compound & space group & system & functional & result \\
\hline
D022 MoNi3 & - & - & DFT-PBEsol & lowest ω_opt(Γ) (< 0 if imaginary) 197.5 cm^-1; basal-plane resistivity due to electron-phonon scattering at 300 K 13.98 μΩ cm; 300 K lattice-scattering resistivity along c 56.72 μΩ cm; λ_ep 0.366; electron mean free path λ (300 K) 5.248 nm \\
Cu2InGaTe4 & I-4 & +1.5% biaxial strain parallel to (110) & DFT (r2SCAN) & lowest ω_opt(Γ) (< 0 if imaginary) 55.90 cm^-1 \\
Pt2Pd3 & I4/mmm & - & SevenNet-l3i5 (machine-learned potential) & lowest ω_opt(Γ) (< 0 if imaginary) 63.47 cm^-1 \\
Ca2Mg3Ag & R-3m & - & DFT-PBEsol & lowest ω_opt(Γ) (< 0 if imaginary) 66.01 cm^-1; basal-plane resistivity due to electron-phonon scattering at 300 K 9.859 μΩ cm; 300 K lattice-scattering resistivity along c 9.881 μΩ cm; λ_ep 0.221; electron mean free path λ (300 K) 14.56 nm \\
Sn2GeSi2 & R-3m & - & DFT (LDA) & lowest ω_opt(Γ) (< 0 if imaginary) 34.52 cm^-1 \\
SbGa2Al2N5 & R3m & - & SevenNet-l3i5 (machine-learned potential) & lowest ω_opt(Γ) (< 0 if imaginary) 36.65 cm^-1 \\
TaRuNiCu & Pmmm & - & HSE12 & lowest ω_opt(Γ) (< 0 if imaginary) 128.0 cm^-1 \\
SrIr3Ga2 & P6/mmm & - & hybrid DFT (HSE06) & lowest ω_opt(Γ) (< 0 if imaginary) -95.17 cm^-1 \\
Ta5V & Cmmm & +0.75% biaxial strain in the (010) plane & hybrid DFT (HSE06) & lowest ω_opt(Γ) (< 0 if imaginary) 72.70 cm^-1 \\
TiCu4 & I4/m & - & hybrid DFT (HSE06) & lowest ω_opt(Γ) (< 0 if imaginary) 157.9 cm^-1 \\
BaMgBiF & P4/nmm & +2% biaxial strain parallel to (001) & DFT-PBEsol & lowest ω_opt(Γ) (< 0 if imaginary) 55.84 cm^-1 \\
TlBiS2 & R3m & - & BEEF-vdW & lowest ω_opt(Γ) (< 0 if imaginary) 35.30 cm^-1 \\